Computed values

r²SCAN gives Ce4Os7 (P-3m1, no. 164) a volume of 19.7 Å³/atom.

r2SCAN+rVV10 gives LiPSn (P63mc, no. 186) a bulk modulus of 33 GPa.

r²SCAN predicts that AlC2Zr4 (P63/mmc, no. 194) has a volume of 17.4 Å³/atom.

r²SCAN gives LiN3Ta2 (P3112, no. 151) a shear modulus of 180 GPa and a Young's modulus of 443 GPa.

r²SCAN gives LiMg6Ni (I4/mmm) a magnetic moment of 0.00 μB/atom.

r²SCAN predicts that wurtzite-kesterite Cu2S4SiZn has a bulk modulus of 86 GPa.

r²SCAN predicts that AlZrNbO6 (P321) has a bulk modulus of 216 GPa.

HSE06 predicts that CdFe15TiGe7O32 (Cm) has a calculated band gap of 1.42 eV.

r²SCAN gives the (010) CuInP4Si4 surface (P1, no. 1) (remark: may be polar) a surface energy of 1.08 J/m2.

r2SCAN+U+rVV10 gives F4V (C2/c, no. 15) a shear modulus of 14 GPa and a Young's modulus of 35 GPa.

r²SCAN predicts that B8HfIn5O24PbSc (R3, no. 146) has a shear modulus of 62 GPa and a Young's modulus of 163 GPa.

r²SCAN gives the (221) Al3Co5 surface (Cmmm, no. 65) a surface energy of 2.32 J/m2.